Simulation summary

Compound	System	Method	Remark	Ground-state intrinsic atomic orbital charge q_IAO of Ge [e]
Ge(001)–GeO2 interface	Ge atom (bonded to 1 O at 1.79 Å and 3 Ge at 2.44 to 2.67 Å; 1.6 Å from the defect's centre; 1.5 Å into the Ge from the interface) at an O vacancy (charge 0; 0.9 Å into the Ge from the interface) in a stack	HSE06 hybrid DFT	one small model of the interface	0.48